Calculated properties

Crystal, Space group, Case, Method, Remark, Calculated E_gap [eV], experiment
CdPb3Te4, Pmmm, "+2% biaxial strain in the (001) plane, other dimensions held", HISS+SOC, doubtful: the gap is so narrow that the bands may be crossed or inverted, 0.04, -
HgTe, P4_2/mnm, -, SCAN+rVV10, -, 0.00, HgTe (phase not stated): band gap = 0.0 eV (zero-gap material)
MoSi2-type Au2Al, I4/mmm, +2% biaxial strain in the (110) plane, LDA, -, 0.00, "unstrained Au2Al (phase not stated): band gap = 0 eV (metallic, no gap)"
Ta2Sc, Fd-3m, -, HSE06, -, 0.00, -
Ga2Al3As5, R3m, on the lattice of Ga2Al3P5, SG4, -, 0.88, -
Pd2SrP2, I4/mmm, -, HSE06, -, 0.00, "band gap = 0 eV (ThCr2Si2 type, a metal, no gap)"
Ga4CdSb4Se, R3m, -, r2SCAN+SOC, -, 0.18, -
AuCoSe2, P63/mmc, -, BLYP+U, -, 0.00, -
B3 MgSe, -, -, RS-DDH, -, 4.06, band gap = 4.0 eV (zincblende)
SnZnCuAgTe4, I-4, -, EV93, -, 0.00, -
NBrCl, P-1, -, GW (G₀W₀@HSE06), -, 5.06, -
Rb2CdO2, Ibam, on the lattice of Rb2ZnO2, r2SCANh, -, 3.12, -
MgAgAs-type PtTiGe, -, at 15 GPa, HSE06, -, 1.76, -
BiInO4, P2/c, -1.5% biaxial strain in the (001) plane, HSE06, -, 1.32, -
GaNa3P2O8, C2/m, on the lattice of Na3InP2O8, BLYP, -, 3.66, -
famatinite Cu3SbS4, I-42m, -, HSEsol, doubtful, 0.77, "band gap = 0.74 eV (famatinite, 298 K)"